DFT results

## unimolecular decomposition of CF3CH=CF2 to CF3CCF2 + H in the gas phase, parent molecule: 1,1,3,3,3-pentafluoropropene
B2GP-PLYP-D3(BJ)//ωB97X-D3(BJ) results
remark: not checked against measurements
ΔE_diss(0 K): 5.02 eV

## β-Si3N4, B–C defect pair (B_Si–C_Si), charge 0, spin 1/2, about C1 symmetry, nucleus: N with 2 Si at 1.72 Å, with the most spin
r²SCAN on HSE06 geometries results
e²Qq/h (¹⁴N): 4.91 MHz
spin-up minus spin-down electron count in the atom's Voronoi cell: 0.753 electrons

## ZrO2 with the monoclinic P21/c structure and dual cation substitution by Ga (6.25%) and Nb (6.25%), stress-free, one quasi-random Zr28Ga2Nb2O64 cell
r²SCAN+rVV10 results
remark: not checked against measurements
ε_∞ (mean): 4.95

## a-SiO2 slab with 4.1 surface OH per nm², reaction O-H* + MoCl5 → O-MoCl4* + HCl at a full inhibitor layer of bis(dimethylamino)dimethylsilane (bound by SiMe2(NMe2)2 + H* → SiC4H12N* + C2H7N; 2.1 per nm²), 1.45 nm² cell
r²SCAN+rVV10 results
remark: not checked against measurements; one patch of a glass that a learned potential made; the slab has a lower form
transition-state energy relative to the separated reactants: 0.15 eV
E_a from the adsorbed state: 1.15 eV
E_TS(inhibited) − E_TS(uninhibited), each at its best site: 0.57 eV
energy of the adsorbed products relative to the separated reactants: 0.12 eV
overall reaction energy, separated reactants to separated products: 0.20 eV

## an isolated pair of neutral Ru and Pt atoms, lowest electronic state found, relative to the separate atoms
scalar-relativistic r²SCAN results
remark: not checked against measurements; lacks spin-orbit coupling, which matters here
interaction energy at a separation of 1.8 Å: 0.883 eV
interaction energy at a separation of 2 Å: -2.782 eV
interaction energy at a separation of 2.2 Å: -3.774 eV

## Si(100)-(2×1)-H with singly H-terminated dimer atoms, reaction Si-H* + MoO2Cl2 → Si-MoO2Cl* + HCl (ligand exchange on a hydrogen-ended surface), 1.18 nm² cell
r²SCAN+rVV10 results
zero-point energy correction to the activation energy from the adsorbed state: -0.10 eV
change in the transition-state energy on including ZPE, versus separated reactants: -0.08 eV
ΔZPE_ads before reaction: 0.02 eV
ΔE_ZPE of the overall reaction, from separated reactants to separated products: -0.05 eV

## adsorbate-free InN(11-20), reaction Be (adatom) + In (top layer) → Be (top layer) + In (adatom) (incorporation of an adatom), 1.40 nm² cell
RPBE//r²SCAN+rVV10 results
remark: not checked against measurements
incorporation energy (negative if favorable): -2.46 eV

## InGaZnO4 [P2/m], W–vacancy defect pair (W_In–Va_Ga), Ga and Zn ordered in rows, charge +2, spin 1, on the In site with 6 O at a mean 2.19 Å, about C1 symmetry, nucleus: O with 1 Ga at 1.88 Å and 1 Zn at 1.98 Å, 3.6 Å from the atom with the most spin
PBEsol on HSE06 geometries results
isotropic ¹⁷O HFCC: -11.1 MHz
¹⁷O anisotropic hfi parameter (A∥ − a)/2: -40.4 MHz
electric quadrupole interaction constant eQV_zz/h of O-17: -8.05 MHz
spin-up minus spin-down electron count in the atom's Voronoi cell: 0.554 electrons

## Kr–Rb pair (neutral atoms, isolated), lowest electronic state found, spin-unrestricted
scalar-relativistic r²SCAN results
S² expectation value at an internuclear distance of 0.7 Å: 0.75
S² expectation value at an internuclear distance of 0.8 Å: 0.75
S² expectation value at an internuclear distance of 0.9 Å: 0.75
S² expectation value at an internuclear distance of 1 Å: 3.75
S² expectation value at an internuclear distance of 1.1 Å: 3.75
S² expectation value at an internuclear distance of 1.2 Å: 3.75

## gas-phase MnI(CO)3 fragmenting into Mn(CO)3 and atomic iodine
B2GP-PLYP-D3(BJ)//ωB97X-D3(BJ) results
remark: not checked against measurements; the double hybrid and the other functionals disagree; a ground state's spin is unsure; spin-contaminated
ΔE_diss(0 K): 3.74 eV

## zinc-blende GaAs [F-43m], Si on As's site, charge -1, no free-carrier scattering, 1e20 defects/cm³
r²SCAN + T-matrix and Boltzmann transport results
remark: this method missed its lab check on dopants that give free carriers; the defect's scattering is probably a little low
phonon thermal conductivity at 200 K: 55.0 W/m-K
phonon thermal conductivity at 400 K: 26.9 W/m-K
phonon thermal conductivity at 600 K: 17.4 W/m-K

## W(110) surface covered by half a monolayer of oxygen on triply coordinated sites in a (2×1) pattern, tetrakis(ethylmethylamido)hafnium adsorbed, 1.13 nm² cell
rev-vdW-DF2//r²SCAN+rVV10 results
remark: not checked against measurements; crowded by its periodic images
molecular E_ads, negative for exothermic adsorption: -2.17 eV